* sodium copper arsenide (NaCuAs) (P6_3/mmc, hexagonal), neutral sodium vacancy, 24-atom cell, from the pure elements: PBE ΔEf 2.00 eV
* strontium titanium tantalum oxide (Sr2TiTaO6) (P4/mmm, tetragonal), neutral oxygen vacancy (next to 2 Ti), 30-atom cell, from the pure elements: PBEsol ΔEf 6.42 eV
* ordered MoSe0.5Te1.5 (P3m1, trigonal), neutral molybdenum-on-tellurium antisite defect (site 3 of 3), 24-atom cell, from the pure elements: vdW-DF-cx (remark: doubtful: it includes the strain energy of another functional's geometry) ΔEf 4.13 eV
* NbW3S7Se (P3m1, trigonal), neutral sulfur vacancy (site 7 of 7), 36-atom cell, from the pure elements: PET-OMAD-S (machine-learned potential) (remark: doubtful: it includes the strain energy of another functional's geometry) ΔEf 2.87 eV
* ordered In0.375Al0.625Sb (Pm, monoclinic), neutral aluminum-on-antimony antisite defect (site 8 of 8), 32-atom cell, from the pure elements: BLYP (remark: doubtful: it includes the strain energy of another functional's geometry) ΔEf 0.73 eV
* Pt-Au compound PtAu (R-3m, rhombohedral), neutral gold self-interstitial, 32-atom cell, Au-rich: PBEsol (remark: doubtful: two programs disagree under PBEsol) ΔEf 6.05 eV
* Hf2Sn2S3Se5 (Pm, monoclinic), neutral selenium vacancy (site 4 of 5), 24-atom cell, from the pure elements: r²SCAN+D3(BJ) ΔEf 2.12 eV
* TaWS4 (P-6m2), neutral W vacancy, 24-atom cell, from the pure elements: rev-vdW-DF2 ΔEf 6.06 eV